Q: What does SCAN give for Ba2Bi2LiAgS2Se4 in #38 (remark: doubtful: it includes the strain energy of another functional's geometry)?
A: The energy of mixing from BaBiLiSSe2 and BaBiAgSSe2 in the Cmcm structure is -1.372 meV/atom.